{"compound": "amorphous InGaZnO4 quenched at 3 K/ps", "system": "In atom (neighbours O at 2.05, 2.06, 2.10, 2.23 and 2.25 Å; nearest metal In at 3.24 Å; 4.91 Å from the defect) at an O vacancy (charge +1; the missing O was bonded to 2 Ga and 1 Zn; nearest metals Ga at 1.6 Å, Zn at 1.7 Å, Ga at 2.1 Å, Zn at 3.6 Å and Zn at 3.6 Å)", "method": "r2SCAN meta-GGA", "remark": "a learned potential made the glass; this form is never the stable one in HSE06", "integrated s spin density within the atom's PAW sphere [electrons]": 0.002, "α minus β p-electron population in the atom's PAW sphere [electrons]": 0.001, "on-site d spin population (PAW sphere) [electrons]": 0.000}
{"compound": "diamond cubic Si", "system": "nitrogen-gallium pair (N_Si–Ga_Si), q = 0, C3v", "method": "PBEsol at r2SCAN's lattice", "mean N–Si distance over 3 neighbors of the defect N atom in a 64-site cell with one k-point [Å]": 1.920}